First-principles data

| Crystal | Functional | Remark | Barrier height for holes going from the film to the substrate [eV] | Barrier height for electrons going from the substrate to the film [eV] |
|---|---|---|---|---|
| WS$_2$(0001) (P6$_3$/mmc) covered by RuAl$_2$(001) (Fddd) | r²SCAN+rVV10 with HSE06 band edges | - | 1.08 | 0.169 |
| Zn$_2$PN$_3$(100) (Cmc2$_1$) covered by Si$_3$N$_4$(10$\bar{1}$0) (P31c) | r²SCAN+rVV10 with HSE06 band edges | - | 0.362 | 2.29 |
| Ca$_3$VN$_3$(100) (Cmcm) covered by InTaO$_4$(010) (P2/c) | r²SCAN+rVV10 with HSE06 band edges | - | -2.86 | 0.594 |
| InGaO$_3$(0001) (P6$_3$/mmc) covered by Si(111) (Fd$\bar{3}$m) | r²SCAN+rVV10 with HSE06 band edges | - | 2.95 | 0.766 |
| AgGaTe$_2$(101) (I$\bar{4}$2d) covered by CaO$_2$H$_2$(0001) (P$\bar{3}$m1) | r²SCAN+rVV10 with HSE06 band edges | - | -1.04 | 4.04 |
| K$_3$P(0001) (P6$_3$/mmc) covered by ZrO$_2$(111) (Fm$\bar{3}$m) | r²SCAN+rVV10 with HSE06 band edges | - | -4.29 | -0.168 |
| SnO(001) (P4/nmm) covered by Si$_3$N$_4$(10$\bar{1}$0) (P31c) | r²SCAN+rVV10 with HSE06 band edges | - | -1.77 | 4.13 |
| La$_2$Hf$_2$O$_7$(110) (Fd$\bar{3}$m) covered by GeTe(110) (Fm$\bar{3}$m) | r²SCAN+rVV10 with HSE06 band edges | - | 3.23 | -2.40 |
| Si(110) (Fd$\bar{3}$m) covered by Ge$_2$Sb$_2$Te$_5$(0001) (P$\bar{3}$m1), lattice match 2 | r²SCAN+rVV10 with HSE06 band edges | - | 0.829 | 0.0456 |
| Cu$_2$ZnSnS$_4$(001) (I$\bar{4}$) covered by Ag$_2$ZnSnS$_4$(001) (I$\bar{4}$2m), lattice match 2 | r²SCAN+rVV10 with HSE06 band edges | - | -0.731 | -0.736 |
| Lu$_2$O$_3$(110) (Ia$\bar{3}$) covered by Dy$_2$O$_3$(110) (Ia$\bar{3}$) | r²SCAN+rVV10 with HSE06 band edges | 4f levels left out | -0.199 | -0.423 |
| MgO(100) (Fm$\bar{3}$m) covered by GeO$_2$(100) (P4$_2$/mnm) | r²SCAN+rVV10 with HSE06 band edges | - | 0.105 | -2.84 |